Simulation summary

| Formula | System | Functional | Remark | Result |
|---|---|---|---|---|
| interstitial hydrogen near the interface between amorphous Al2O3 and the underlying amorphous In3GaZn2O8 | depth of 2.8 Å in amorphous In3GaZn2O8 from interface 1, 1 O neighbor(s) in charge state +1, 1 In and 1 Zn neighbor(s) in charge state -1 | r2SCAN | one site in one model; a metastable level in HSE06; the glass itself may hold the carrier; the same calculation in HSE06 missed its lab check | (0/-1) charge transition level above the VBM of amorphous In3GaZn2O8 0.61 eV |
| interstitial O near the interface of amorphous HfO2 on amorphous In3GaZn2O8 | 1.0 Å into the amorphous HfO2 from interface 1, bonded to 1 In + 2 O at charge +2, bonded to 1 Hf + 1 In + 1 Zn at charge -2 | TASK | one site in one model; one charge is only metastable; the same calculation in HSE06 missed its lab check | (+2/+1) charge transition level above the VBM of amorphous In3GaZn2O8 -1.47 eV |